{"formula": "Pt4Ni5", "sg": "I4/mmm, tetragonal", "case": "(100) surface, 11.7 Å thin film", "xc": "HSE06", "remark": "doubtful: it includes the strain energy of another functional's geometry", "surface energy σ [J m⁻²]": 1.47}
{"formula": "Ti2TaBi", "sg": "P4/mmm", "case": "(110) surface, 7.4 Å film", "xc": "PET-OMAD-S (machine-learned potential)", "surface energy σ [J m⁻²]": 1.31}
{"formula": "Au4Ag4Sn", "sg": "I4/mmm, tetragonal", "case": "(110) surface, 12.6 Å thin film", "xc": "HSE06", "remark": "doubtful: it includes the strain energy of another functional's geometry", "surface energy σ [J m⁻²]": 0.97}
{"formula": "TaRh2Zn", "sg": "I4/mmm", "case": "(100) surface, 6.1 Å film", "xc": "r²SCAN+SOC", "surface energy σ [J m⁻²]": 2.56}
{"formula": "LaZnAs2", "sg": "P4/nmm", "case": "(100) surface, 4.1 Å film", "xc": "SevenNet-l3i5 (machine-learned potential)", "surface energy σ [J m⁻²]": 0.57}
{"formula": "CdHg2Zn2Te5", "sg": "R3m, rhombohedral", "case": "(010) surface, 8.9 Å thin film", "xc": "mBEEF", "remark": "doubtful: it includes the strain energy of another functional's geometry", "surface energy σ [J m⁻²]": 0.16}
{"formula": "InAu2Sb", "sg": "R-3m, rhombohedral", "case": "(11-20) surface, 4.2 Å thin film", "xc": "PBEsol", "surface energy σ [J m⁻²]": 0.64}
{"formula": "K2NaI3", "sg": "Immm, orthorhombic", "case": "(100) surface, 7.2 Å thin film", "xc": "PBEsol", "surface energy σ [J m⁻²]": 0.21}
{"formula": "RbNiBr3", "sg": "P63/mmc", "case": "(10-10) surface, 6.3 Å film", "xc": "PBEsol", "remark": "not the ground state", "surface energy σ [J m⁻²]": 0.10}
{"formula": "Sc4IrCoNi2", "sg": "R-3m, rhombohedral", "case": "(11-20) surface, 6.6 Å thin film", "xc": "MACE-MPA-0 (machine-learned potential)", "surface energy σ [J m⁻²]": 1.39}
{"formula": "Sc3TiIr4", "sg": "P4/mmm, tetragonal", "case": "(110) surface, 4.4 Å thin film", "xc": "HISS", "remark": "doubtful: it includes the strain energy of another functional's geometry", "surface energy σ [J m⁻²]": 2.12}
{"formula": "CaAg4Zn2", "sg": "I4/mmm, tetragonal", "case": "(101) surface, 12.5 Å thin film", "xc": "HISS", "remark": "doubtful: it includes the strain energy of another functional's geometry", "surface energy σ [J m⁻²]": 0.91}
{"formula": "PbCdOCl2", "sg": "P21/c, monoclinic", "case": "(001) surface, 8.9 Å thin film", "xc": "HSEsol", "remark": "doubtful: it includes the strain energy of another functional's geometry", "surface energy σ [J m⁻²]": 0.50}
{"formula": "perovskite calcium metaplumbate", "case": "(100) surface, 5.9 Å thin film", "xc": "HISS", "remark": "doubtful: it includes the strain energy of another functional's geometry", "surface energy σ [J m⁻²]": 1.01}
{"formula": "HfNi4P2", "sg": "P42/mnm, tetragonal", "case": "(001) surface, 7.1 Å thin film", "xc": "r²SCAN", "surface energy σ [J m⁻²]": 2.10}
{"formula": "Ta4Ru", "sg": "I4/m", "case": "(110) surface, 10.2 Å film", "xc": "r²SCAN+D3(BJ)-ATM", "surface energy σ [J m⁻²]": 3.62}
{"formula": "RuNi2Cu2", "sg": "R-3m, rhombohedral", "case": "(11-20) surface, 7.7 Å thin film", "xc": "r²SCAN", "remark": "doubtful: it includes the strain energy of another functional's geometry", "surface energy σ [J m⁻²]": 2.31}
{"formula": "BaPtSi3", "sg": "I4mm, tetragonal", "case": "(100) surface, 11.0 Å thin film", "xc": "PET-OMAD-S (machine-learned potential)", "surface energy σ [J m⁻²]": 0.89}
{"formula": "ordered ScP0.5As0.5", "sg": "R-3m, rhombohedral", "case": "(11-20) surface, 3.8 Å thin film", "xc": "r²SCAN+D3(BJ)+SOC", "remark": "doubtful: it includes the strain energy of another functional's geometry", "surface energy σ [J m⁻²]": 1.48}
{"formula": "YAuSi", "sg": "P-62m, hexagonal", "case": "(10-10) surface, 12.0 Å thin film", "xc": "PBEsol", "surface energy σ [J m⁻²]": 1.69}
{"formula": "Pt3Ag7", "sg": "Pmm2, orthorhombic", "case": "(110) surface, 6.9 Å thin film", "xc": "PET-OMAD-S (machine-learned potential)", "surface energy σ [J m⁻²]": 1.17}
{"formula": "HfZr2N", "sg": "Immm, orthorhombic", "case": "(010) surface, 6.6 Å thin film", "xc": "PBEsol", "surface energy σ [J m⁻²]": 1.87}
{"formula": "CaPtH4", "sg": "Immm, orthorhombic", "case": "(100) surface, 5.8 Å thin film", "xc": "HSE06", "surface energy σ [J m⁻²]": 0.63}
{"formula": "Nb4WMo5", "sg": "P4/mmm", "case": "(110) surface, 4.5 Å film", "xc": "HSE06", "remark": "doubtful: it includes the strain energy of another functional's geometry", "surface energy σ [J m⁻²]": 3.02}
{"formula": "Heusler TiPd2Sn", "sg": "Fm-3m", "case": "(110) surface, 6.8 Å film", "xc": "PBEsol", "surface energy σ [J m⁻²]": 1.44}
{"formula": "Na2PdH6", "sg": "Fm-3m", "case": "(111) surface, 16.7 Å film", "xc": "PET-OMat-S (machine-learned potential)", "surface energy σ [J m⁻²]": 0.14}
{"formula": "MnAlSi", "sg": "P4/nmm, tetragonal", "case": "(001) surface, 5.7 Å thin film", "xc": "r²SCAN", "remark": "doubtful", "surface energy σ [J m⁻²]": 1.59}
{"formula": "AgCd2AlO4", "sg": "I-42m, tetragonal", "case": "(100) surface, 10.1 Å thin film", "xc": "r²SCAN", "surface energy σ [J m⁻²]": 1.32}
{"formula": "AuSnInSe3", "sg": "Cmcm, orthorhombic", "case": "(010) surface, 13.9 Å thin film", "xc": "r²SCAN", "surface energy σ [J m⁻²]": 0.24}
{"formula": "In2GaPSb2", "sg": "I-4m2, tetragonal", "case": "(100) surface, 10.9 Å thin film", "xc": "mBEEF", "remark": "doubtful: it includes the strain energy of another functional's geometry", "surface energy σ [J m⁻²]": 0.49}
{"formula": "GaAlAsSb", "sg": "Pmm2", "case": "(010) surface, 18.8 Å film", "xc": "HSE06", "surface energy σ [J m⁻²]": 0.62}
{"formula": "Hf2Te", "sg": "C2/m", "case": "(100) surface, 15.1 Å film", "xc": "HSE06", "remark": "doubtful: it includes the strain energy of another functional's geometry", "surface energy σ [J m⁻²]": 0.88}